Simulation summary

SevenNet-0 (machine-learned potential) gives InAl5P2As4 (P3m1) (-1% biaxial strain in the (0001) plane) a total energy per atom referenced to zero strain of 2.069 meV/atom and a mean in-plane stress σ∥ (positive = tensile) of -1.422 GPa.

DFT (PBEsol) gives Pb3MgSe4 (R-3m, no. 166) (+1.5% strain along [1-100], no Poisson relaxation) a total energy per atom referenced to zero strain of 1.526 meV/atom and an axial stress under uniaxial loading (tensile positive) of 1.255 GPa.

DFT (PBEsol) predicts that CsScMnI6 (P312) (+3% biaxial strain in the (0001) plane) has a maximum local spin moment of 4.326 μ_B, a magnetocrystalline anisotropy energy (positive for an easy axis) of 0.010 meV/atom, a MAE per unit volume (positive for easy-axis anisotropy) of 0.036 MJ/m³, a local orbital moment on the most magnetic species of 0.029 μ_B, a total energy per atom referenced to zero strain of 4.827 meV/atom and a mean in-plane stress σ∥ (positive = tensile) of 0.579 GPa.

r2SCAN meta-GGA predicts that Cs2NiTeO6 (P-3m1) has an atomic volume of 18.3 Å³/atom.

r2SCAN meta-GGA gives Pd5AuBi4 (Immm) (at 4 GPa) an atomic volume of 20.6 Å³/atom.

Experimentally, MoO3 (Pnma) has a Debye temperature of 340 K (calorimetric, specific heat). DFT (PBEsol) predicts that MoO3 (molybdic oxide) (P63, no. 173) has a C33 of 197.2 GPa, a C44 of 55.09 GPa, a Poisson's ratio (Hill) of 0.209, a vL (polycrystal) of 5.599 km/s, a transverse elastic wave velocity in the polycrystal of 3.394 km/s and a Debye temperature derived from elastic moduli of 486.1 K.

r2SCAN meta-GGA predicts that Sc2SbAs (R-3m, no. 166) has a ΔEf of -1.35 eV/atom.

DFT (PBEsol) gives BaYLiSe3 (P21/m) a ΔEf of -1.83 eV/atom.